Simulation summary

Formula	System	Theory	Remark	Core-level Al 2p3/2 binding-energy shift (relative to the substrate's own line) [eV]
pristine surface of amorphous Al2O3	surface Al atom (bonded to 4 O, and to Cl of the adsorbate; 1.0 Å below the adsorbate-free surface's top heavy atom) beside reacted SiCl4 (split into Cl2Si (on O) and 2 × Cl (on Al)), adsorbate coverage of 0.90 per nm²	HSE06 ΔSCF on r2SCAN+rVV10 geometries	its lab check passed, but had no case like this; one small patch, and a learned potential made the glass; other products may be lower	0.75